{"compound": "ScTaC2", "space_group": "R-3m", "method": "DFT-r2SCAN", "average interband dielectric loss factor ε″ over the 800–2500 nm band": 24}
{"compound": "FeZnAl2", "space_group": "P4/mmm", "method": "DFT-r2SCAN", "average interband dielectric loss factor ε″ over the 800–2500 nm band": 38}
{"compound": "Hf3CuSi3", "space_group": "C2/m", "method": "DFT-r2SCAN", "average interband dielectric loss factor ε″ over the 800–2500 nm band": 32}
{"compound": "Y3MgPd8", "space_group": "R3m", "method": "DFT-r2SCAN", "average interband dielectric loss factor ε″ over the 800–2500 nm band": 47}
{"compound": "Ti6FeRu5", "space_group": "Immm", "method": "DFT-r2SCAN", "average interband dielectric loss factor ε″ over the 800–2500 nm band": 17}
{"compound": "HfZr2NiAu2Al3", "space_group": "Amm2", "method": "DFT-r2SCAN", "average interband dielectric loss factor ε″ over the 800–2500 nm band": 40}
{"compound": "Zr2Ti5Co2Pd", "space_group": "P4/mbm", "method": "DFT-r2SCAN", "average interband dielectric loss factor ε″ over the 800–2500 nm band": 46}
{"compound": "Nb2Ni9Ga", "space_group": "P4/mmm", "method": "DFT-r2SCAN", "average interband dielectric loss factor ε″ over the 800–2500 nm band": 46}
{"compound": "Sr2ZnSi3", "space_group": "Fmmm", "method": "DFT-r2SCAN", "average interband dielectric loss factor ε″ over the 800–2500 nm band": 14}
{"compound": "Hf4SiN2", "space_group": "Cmcm", "method": "DFT-r2SCAN", "average interband dielectric loss factor ε″ over the 800–2500 nm band": 36}
{"compound": "Pt5CuSi", "space_group": "P4/mmm", "method": "DFT-r2SCAN", "average interband dielectric loss factor ε″ over the 800–2500 nm band": 41}
{"compound": "Ba2Pd3As3", "space_group": "Immm", "method": "DFT-r2SCAN", "average interband dielectric loss factor ε″ over the 800–2500 nm band": 17}
{"compound": "La2Pt6GaB", "space_group": "I4mm", "method": "DFT-r2SCAN", "average interband dielectric loss factor ε″ over the 800–2500 nm band": 35}
{"compound": "LaRhIrSnP", "space_group": "P4/nmm", "method": "DFT-r2SCAN", "average interband dielectric loss factor ε″ over the 800–2500 nm band": 23}
{"compound": "LaRh3P", "space_group": "I4mm", "method": "DFT-r2SCAN", "average interband dielectric loss factor ε″ over the 800–2500 nm band": 35}
{"compound": "Hf5Zr2Co2Pd", "space_group": "P4/mbm", "method": "DFT-r2SCAN", "average interband dielectric loss factor ε″ over the 800–2500 nm band": 40}
{"compound": "MnFe2Co3", "space_group": "P4/mmm", "method": "DFT-r2SCAN", "average interband dielectric loss factor ε″ over the 800–2500 nm band": 27}
{"compound": "La2Au4GaSn3", "space_group": "P-4m2", "method": "DFT-r2SCAN", "average interband dielectric loss factor ε″ over the 800–2500 nm band": 24}
{"compound": "ScZr2ZnN", "space_group": "P4/mmm", "method": "DFT-r2SCAN", "average interband dielectric loss factor ε″ over the 800–2500 nm band": 13}
{"compound": "TaNb4Sb4", "space_group": "I4/m", "method": "DFT-r2SCAN", "average interband dielectric loss factor ε″ over the 800–2500 nm band": 35}
{"compound": "La5AlSe4", "space_group": "I4/m", "method": "r2SCAN+rVV10", "average interband dielectric loss factor ε″ over the 800–2500 nm band": 18}
{"compound": "Y2CdGe2", "space_group": "P4/mbm", "method": "DFT-r2SCAN", "average interband dielectric loss factor ε″ over the 800–2500 nm band": 20}
{"compound": "TaNb4Cu4Si4", "space_group": "I4/m", "method": "DFT-r2SCAN", "average interband dielectric loss factor ε″ over the 800–2500 nm band": 38}
{"compound": "YTi2Ga4", "space_group": "I4/mmm", "method": "DFT-r2SCAN", "average interband dielectric loss factor ε″ over the 800–2500 nm band": 32}
{"compound": "Ni2GaGe3", "space_group": "C2221", "method": "DFT-r2SCAN", "average interband dielectric loss factor ε″ over the 800–2500 nm band": 40}
{"compound": "W2Mo9", "space_group": "C2/m", "method": "DFT-r2SCAN", "average interband dielectric loss factor ε″ over the 800–2500 nm band": 20}
{"compound": "Ba3AuO", "space_group": "C2/m", "method": "r2SCAN+rVV10", "average interband dielectric loss factor ε″ over the 800–2500 nm band": 18}
{"compound": "TiMoP2", "space_group": "Imm2", "method": "DFT-r2SCAN", "average interband dielectric loss factor ε″ over the 800–2500 nm band": 26}
{"compound": "PdAu8In2", "space_group": "C2/m", "method": "DFT-r2SCAN", "average interband dielectric loss factor ε″ over the 800–2500 nm band": 32}
{"compound": "Sr2Rh2Si", "space_group": "C2/c", "method": "DFT-r2SCAN", "average interband dielectric loss factor ε″ over the 800–2500 nm band": 23}
{"compound": "Sc3SnO", "space_group": "P4/mbm", "method": "DFT-r2SCAN", "average interband dielectric loss factor ε″ over the 800–2500 nm band": 30}
{"compound": "SrYSn6", "space_group": "P4/mmm", "method": "DFT-r2SCAN", "average interband dielectric loss factor ε″ over the 800–2500 nm band": 67}